DFT results

Task: estimate the r²SCAN+rVV10 result for Hf(NEt2)4 adsorbed on amorphous SiO2 with 4.1 F per nm² (molecular adsorption, coverage 0.69 nm⁻²) (remark: one small patch, and a learned potential made the glass; the surface is metastable, as it has a lower form).
Answer: Bader net charge on the adsorbed molecule or its fragments 0.11 e and adsorbate-induced shift of the vacuum level -1.03 eV

Q: What does HSE06 on r²SCAN geometries give for an In atom (bonded to 4 O and 1 H; to 6 O without the defect; 1.92 Å from the defect) at an O vacancy holding one H (charge -1; as H on metal; the missing O was bonded to 1 In, 1 Ga and 2 Zn; nearest metals Zn at 1.7 Å, Zn at 1.8 Å, Ga at 1.8 Å, In at 2.6 Å and Zn at 3.3 Å) in amorphous InGaZnO4 (cooled at 270 K/ps) (remark: such values missed their lab check, which had only other elements; a learned potential made the glass; it may ionize in a larger cell; metals trap two of the electrons, and in HSE06 such forms are almost never as stable as charge +1)?
A: The ¹¹⁵In NQCC (C_Q) is 224 MHz.